First-principles data

diamond cubic Si [Fd-3m], interstitial Nb, charge 0, spin 1/2, about C3v symmetry, nucleus: Si with 4 Si at 2.35 to 2.48 Å and 1 Nb at 2.74 Å, 2.74 Å from the atom with the most spin, mean of 3 alike by r²SCAN on HSE06 geometries (remark: sensitive to the k-mesh) -> Voronoi atomic spin population ρ 0.073 electrons